PBEsol gives trigonal AlI3P3Pt4Tl (P3m1, trigonal) a density of states within about 0.4 eV of the Fermi energy of 0.429 states/eV per atom.
PET-OMAD-S+D3(BJ) (machine-learned potential) gives orthorhombic AlAuSeTe (Pmm2, orthorhombic) (at 2 GPa) a volume of 21.5 Å3/atom.